formula & space group & case & functional & remark & result \\
\hline
ScIrGa2 & - & (110) film, about 8 Å thick (on the ordered crystal's own axes), with Mg for the outermost Sc & hybrid DFT (HSE06) & - & density of states within about 0.2 eV of the Fermi level 0.249 states/eV per atom \\
AgCu$_{4}$Zn$_{5}$ & P4/mmm, no. 123 & - & optB88-vdW & - & density of states within about 0.2 eV of the Fermi level 0.251 states/eV per atom \\
LaRhSb$_{2}$ & P4/nmm, no. 129 & - & DFT (LDA) & - & density of states within about 0.2 eV of the Fermi level 0.781 states/eV per atom \\
Pd$_{2}$Te & - & (001) thin film, about 12 Å thick, with Ag for the outermost Pd & DFT (PBEsol) & - & density of states within about 0.2 eV of the Fermi level 0.507 states/eV per atom \\
ZrMo$_{3}$C$_{2}$N$_{2}$(010) slab & C2/m, no. 12 & 4.4 Å film & DFT (r2SCAN) & - & density of states within about 0.2 eV of the Fermi level 0.435 states/eV per atom \\
V$_{5}$Sn & Cmmm, no. 65 & - & hybrid DFT (HSE06) & - & density of states within about 0.2 eV of the Fermi level 0.543 states/eV per atom \\
Hf2NbVN4 & Cm & - & DFT (PBEsol) & - & density of states within about 0.2 eV of the Fermi level 0.269 states/eV per atom; shear modulus (Hill average) 158.7 GPa; Young's modulus (Hill average) 398.4 GPa; Poisson's ratio (Hill average) 0.255; longitudinal speed of sound in a polycrystal 6.666 km/s; transverse speed of sound in a polycrystal 3.822 km/s \\
MgPtCuIn & F$\bar{4}$3m, no. 216 & - & DFT (PBEsol) & - & density of states within about 0.2 eV of the Fermi level 0.293 states/eV per atom; mean Fermi velocity 11.30 10⁵ m/s; shear modulus (Hill average) 29.63 GPa; Young's modulus (Hill average) 82.28 GPa; elastic constant C11 131.4 GPa; elastic constant C12 118.9 GPa \\
Ru$_{2}$CoNi$_{2}$Al$_{5}$(110) slab & P4mm, no. 99 & 8.3 Å film & rev-vdW-DF2 & - & density of states within about 0.2 eV of the Fermi level 0.557 states/eV per atom \\
CaPd$_{4}$P$_{2}$(001) slab & P4$_{2}$/mnm, no. 136 & 7.4 Å film & DFT (r2SCAN) & - & density of states within about 0.2 eV of the Fermi level 0.845 states/eV per atom \\
TaPd$_{2}$Cu(110) slab & P4/mmm, no. 123 & 6.0 Å film & rev-vdW-DF2 & doubtful & density of states within about 0.2 eV of the Fermi level 0.540 states/eV per atom \\
ScNi$_{2}$Sb(10$\bar{1}$0) slab & P6$_{3}$/mmc, no. 194 & 7.2 Å film & EV93 & - & density of states within about 0.2 eV of the Fermi level 0.696 states/eV per atom \\
RhPtCu$_{4}$ & P4/mmm, no. 123 & - & DFT (PBEsol) & - & density of states within about 0.2 eV of the Fermi level 0.764 states/eV per atom; shear modulus (Hill average) 64.94 GPa; Young's modulus (Hill average) 175.8 GPa; elastic constant C11 289.9 GPa; elastic constant C12 146.6 GPa; elastic constant C13 186.9 GPa \\
Hf$_{4}$InGaN$_{2}$(11$\bar{2}$0) slab & P$\bar{6}$m2, no. 187 & 6.4 Å film & optB88-vdW & - & density of states within about 0.2 eV of the Fermi level 0.493 states/eV per atom \\
VNi$_{6}$Ge$_{6}$(10$\bar{1}$1) slab & P6/mmm, no. 191 & 11.3 Å film & r²SCAN+rVV10 & - & density of states within about 0.2 eV of the Fermi level 0.596 states/eV per atom; spin polarisation near the Fermi level -30.85 %; largest spin moment on one atom 2.338 μB \\
Ca$_{2}$ScO$_{3}$ & - & (001) thin film, about 10 Å thick ({110} on the underlying cubic axes), with Mg for the outermost Ca & HLE17 & - & density of states within about 0.2 eV of the Fermi level 0.295 states/eV per atom \\
CaScNi$_{2}$Al$_{4}$(010) slab & Amm2, no. 38 & 6.0 Å film & hybrid DFT (HSE06) & - & density of states within about 0.2 eV of the Fermi level 0.576 states/eV per atom \\
LaZnRhGe2 & I-4m2 & - & hybrid DFT (HSE06) & - & density of states within about 0.2 eV of the Fermi level 0.375 states/eV per atom \\
GdCuGe & P6$_{3}$/mmc, no. 194 & - & DFT (r2SCAN) & - & density of states within about 0.2 eV of the Fermi level 0.301 states/eV per atom; spin polarisation near the Fermi level 67.71 %; shear modulus (Hill average) 56.00 GPa; Young's modulus (Hill average) 139.9 GPa; elastic constant C11 201.2 GPa; elastic constant C12 55.64 GPa \\
FeCoHfSi2 & I-4m2 & (100) surface, 7.5 Å film & hybrid DFT (HSE06) & - & density of states within about 0.2 eV of the Fermi level 0.383 states/eV per atom \\
NbNi2Zn3 & P4/mmm & - & DFT (r2SCAN) & - & density of states within about 0.2 eV of the Fermi level 0.482 states/eV per atom \\
body-centered tetragonal Ga(110) slab & - & 18.0 Å film & DFT (PBEsol) & - & density of states within about 0.2 eV of the Fermi level 0.398 states/eV per atom \\
Ti$_{2}$SnN(11$\bar{2}$0) slab & R3m, no. 160 & 7.7 Å film & hybrid DFT (HSE06) & - & density of states within about 0.2 eV of the Fermi level 0.364 states/eV per atom \\
Pd$_{3}$Ni(100) slab & I4/mmm, no. 139 & 7.6 Å film & hybrid DFT (HSE06) & doubtful: the cells may be in different spin or electronic states, so their differences needn't come from the stated change & density of states within about 0.2 eV of the Fermi level 0.393 states/eV per atom; spin polarisation near the Fermi level -49.23 %; largest spin moment on one atom 1.593 μB \\